Calculations on K2CaSnO4 in No. 57 with HSE06 yield a computed band gap of 4.44 eV.
Calculations on CsAgI2 in No. 63 with r²SCAN+rVV10 yield a density of 5.16 g/cm3, an energy relative to competing phases of 9 meV per atom and a cohesive energy of the solid of 2.75 eV atom⁻¹.
With r²SCAN, we obtain for GdSc3S6 in No. 11 a density of 3.92 g/cm3, an energy relative to competing phases of 17 meV per atom and a cohesive energy of the solid of 5.61 eV atom⁻¹.
Calculations on the neutral O vacancy in AgBe2AlO4 in No. 166 (O-rich growth conditions) with HSE06 yield a defect formation enthalpy ΔH_f of 4.79 eV.